DFT results

hexagonal Li₅Pt₃B in No. 189 / r2SCAN / density: 9.29 g/cm³ / energy above competing phases: 25 meV/atom / cohesive energy: 4.00 eV/atom / states at Fermi level: 0.20 per eV per atom
tetragonal RhSn₂ in No. 140 / r2SCAN / spin polarisation of the current, negative for the minority spin: 0.0 % / lowest plasma frequency of any direction: 4.26 eV / highest plasma frequency of any direction: 5.35 eV / resistivity times mean free path: 15.4 10⁻¹⁶ Ω m² / resistivity times mean free path, along the best axis: 14.0 10⁻¹⁶ Ω m² / resistivity times mean free path, along the worst axis: 19.5 10⁻¹⁶ Ω m²
tetragonal Rb₂SnTe₅ in No. 140 / r²SCAN+rVV10 / calculated least direct gap: 0.81 eV
tetragonal SmCo₂N₂ in No. 139 / PBEsol (remark: 4f levels left out) / calculated band gap: 0.00 eV
monoclinic Sb₂TeSe₂ in No. 6 / rev-vdW-DF2 / energy of formation: -0.20 eV per atom
ScPd3Au in Cmmm / phonons alone in r²SCAN, at 300 K / mean free path of electrons at 300 K in r2SCAN: 24.2 nm
tetragonal Ni₄UO₅ in No. 87 / r²SCAN+U / volume: 10.9 Å³ per atom
Zr3In in Pm-3m / linear response in PBEsol / electron-phonon coupling λ: 0.39